Computed values

Mn2Ti3O8 [P4332], ion: Cu, by: interstitial, directions: 1 by a learned potential (on structures that it relaxed and DFT didn't) → migration barrier for interstitial Cu along the easiest path, by a learned potential 2.01 eV
W2SiO6 [P21/c, monoclinic], ion: Cu, by: interstitial, directions: 1 by a learned potential (on structures that it relaxed and DFT didn't) → migration barrier for interstitial Cu along the easiest path, by a learned potential 1.96 eV
Mg2Ge3O8 [P4332], ion: Cu, by: interstitial, directions: 1 by a learned potential (on structures that it relaxed and DFT didn't) → migration barrier for interstitial Cu along the easiest path, by a learned potential 2.73 eV
NaBaScWO6 [F-43m], ion: Cu, by: interstitial, directions: 1 by a learned potential (on structures that it relaxed and DFT didn't) → migration barrier for interstitial Cu along the easiest path, by a learned potential 2.60 eV
Ti9Mg6N16 [P2/m, monoclinic], ion: Cu, by: interstitial, directions: 1 by a learned potential (on structures that it relaxed and DFT didn't) → migration barrier for interstitial Cu along the easiest path, by a learned potential 0.34 eV
Sr2MgHfO5 [Ima2], ion: Cu, by: interstitial, directions: 1 by a learned potential (on structures that it relaxed and DFT didn't) → migration barrier for interstitial Cu along the easiest path, by a learned potential 0.66 eV